Computed values

Ge-Se bond breaking by HF(aq) in GeSe modeled as a GeH₂(OH)-SeGeH₃ cluster, 3 further explicit waters, etchant at 1 mol/L, associative path by PBE0-D3(BJ)/SMD//B3LYP-D4 (remark: this method missed its lab check) → Gibbs energy barrier at 25 °C (largest rise from the reactants or any minimum reached first) 63.9 kJ/mol, log10 of the Eyring rate per bond in s⁻¹ (25 °C, 1 mol/L of etchant) 1.6
silicon–silicon bond cleavage of SiH₃–SiH₃ by F⁻ in water, modelling silicon, 6 further explicit waters, etchant at 1 mol/L, an alternative to the lowest path found, direct path with no adduct by ωB97M-V/SMD//B3LYP-D4 (remark: this method missed its lab check; rough, as a constrained structure stands in for a saddle) → Gibbs energy barrier at 25 °C (largest rise from the reactants or any minimum reached first) 100.2 kJ/mol
breaking of the Mo-O bond in a cluster model of MoO₃, MoO₂(OH)-OMoO₂OH, on reaction with H₂PO₄⁻ in the aqueous phase, 3 further explicit waters, etchant at 1 mol/L, an alternative to the lowest path found, a path on which the metal first binds the new group by ωB97M-V/C-PCM//B3LYP-D4 (remark: this method missed its lab check; the vibrations don't confirm a saddle; the metal has fewer neighbors than in many solids, so may react far more easily than its film; the metal may hold too few waters; ωB97M-V's barriers on metals are below measured ones; forms with a further bridge, which can be much lower, were left out) → Gibbs energy barrier at 25 °C (largest rise from the reactants or any minimum reached first) 39.9 kJ/mol
Sn-O bond breaking by HF(aq) in SnO₂ modeled as a SnF₃-OSn(OH)₃ cluster, 3 further explicit waters, etchant at 1 mol/L, a path on which the metal first binds the new group by LC-ωPBE-D3(BJ)/SMD//B3LYP-D4 (remark: this method missed its lab check; the metal has fewer neighbors than in many solids, so may react far more easily than its film; the metal may hold too few waters; ωB97M-V's barriers on metals are below measured ones; forms with a further bridge, which can be much lower, were left out) → Gibbs energy barrier at 25 °C (largest rise from the reactants or any minimum reached first) 70.5 kJ/mol, log10 of the Eyring rate per bond in s⁻¹ (25 °C, 1 mol/L of etchant) 0.4
aqueous cleavage of the Si-O bond of Si(OH)-O at a corner of the cage Si4O6, whose other corners bear H (a cluster model of SiO2) by water (helped by H3PO4), 3 further explicit waters, etchant at 1 mol/L, an alternative to the lowest path found, associative path by PBE0-D3(BJ)/SMD//B3LYP-D4 (remark: this method missed its lab check) → Gibbs energy barrier at 25 °C (largest rise from the reactants or any minimum reached first) 63.6 kJ/mol
AlCl₂(H₂O)-NH₂ + H₂O₂ reaction in water (Al–N bond oxidation, cluster model of AlN), 3 further explicit waters, etchant at 1 mol/L, multistep oxidation by PBE0-D3(BJ)/SMD//B3LYP-D4 (remark: this method missed its lab check; B3LYP-D4 and ωB97M-V disagree, so the saddle may be misplaced; the metal has fewer neighbors than in many solids, so may react far more easily than its film; the metal may hold too few waters; ωB97M-V's barriers on metals are below measured ones) → Gibbs energy barrier at 25 °C (largest rise from the reactants or any minimum reached first) 148.2 kJ/mol, log10 of the Eyring rate per bond in s⁻¹ (25 °C, 1 mol/L of etchant) -13.2
the aqueous cleavage of the Si-O bond of Si-OH at a corner of the cage Si4O6, whose other corners bear H (a cluster model of SiO2) by HF, 3 further explicit waters, etchant at 1 mol/L, associative path by ωB97M-V/C-PCM//B3LYP-D4 (remark: this method missed its lab check) → Gibbs energy barrier at 25 °C (largest rise from the reactants or any minimum reached first) 50.8 kJ/mol, log10 of the Eyring rate per bond in s⁻¹ (25 °C, 1 mol/L of etchant) 3.9
Si-C bond of SiF₃-C₆H₅ cleaved by water in aqueous solution (a cluster model of an as-made or plasma-treated low-k film), 3 further explicit waters, in pure water, an alternative to the lowest path found, associative path by ωB97M-V/C-PCM//B3LYP-D4 (remark: this method missed its lab check) → Gibbs energy barrier at 25 °C (largest rise from the reactants or any minimum reached first) 129.7 kJ/mol